| compound | symmetry | system | theory | remark | result |
|---|---|---|---|---|---|
| BaCa2Si3O9 | P-1 | - | hybrid DFT (HSE06) | - | net magnetic moment μ 0.00 μB/atom |
| NiGeF6 | R-3 | - | r2SCAN+U | - | Wulff shape elongation 1.04; ECS flatness 1; fraction of the Wulff shape covered by the predominant {hkl} family 96 %; Wulff-averaged surface energy 0.50 J/m²; formation energy ΔEf for a 5 nm crystallite -2.499 eV atom⁻¹ |
| AsNi2 | Cmc21 | - | RPBE | −0.87 eV on another face | DFT-RPBE adsorption energy E_ads of S -1.514 eV |
| ZrSnSe4 | P-3m1 | - | hybrid DFT (HSE06) | - | theoretical band gap 0.99 eV |
| BaEr2Se4 | Pnma | - | r2SCAN+rVV10 | - | bulk modulus 60 GPa |
| O6SbTiY | Pna21 | - | hybrid DFT (HSE06) | - | theoretical min. direct gap 4.51 eV; theoretical E_gap with SO coupling 4.42 eV |
| CeCuGe | P63/mmc | (11-24) surface | DFT (r2SCAN) | - | work function 3.21 eV |
| AlIn2Sb3 | I-4m2 | - | r2SCAN+rVV10 | - | Wulff shape elongation 1; ECS flatness 1.009; Wulff-averaged surface energy 0.62 J/m²; formation energy ΔEf for a 5 nm crystallite -0.042 eV atom⁻¹; Wulff shape sphericity Ψ 0.92 |